Calculated properties

compound & symmetry & case & method & remark & result \\
\hline
ordered In$_{0.25}$Al$_{0.25}$Ga$_{0.5}$P & Pmm2, #25 & - & TM & - & mean atomic volume 21.3 Å^3/atom \\
L1₂-ordered Pt$_3$Ag & - & +0.8% uniaxial deformation along [001] & LDA & without LO-TO splitting & highest-frequency Γ mode without LO–TO splitting 216 cm^-1 \\
ZrPtPdZn intermetallic & Imm2, #44 & - & HSE06 & without LO-TO splitting & highest-frequency Γ mode without LO–TO splitting 188 cm^-1 \\
W7Cu & C2/m & - & r2SCAN & - & bulk resistivity at room temperature 15.4 μΩ cm \\
Cs$_2$ScBiTe$_4$ (cesium scandium bismuth telluride) & P2/m, #10 & - & SCAN & - & formation energy per atom -1.03 eV/atom \\
half-Heusler TaRhSn & - & - & LDA & - & calculated VBM–CBM gap 1.06 eV \\
1T-VTe2 & P-3m1 & +6.75% shear strain between [1-100] and [11-20] & PBEsol+DMFT & - & maximum long-time d-shell magnetic moment in the paramagnetic phase 1.173 μB; largest instantaneous d-shell magnetic moment 2.174 μB; m*/m$_{band}$ 2.216 \\
SrN3Cl & P21/m & - & r2SCAN+D3(BJ) & - & mean atomic volume 16.7 Å^3/atom \\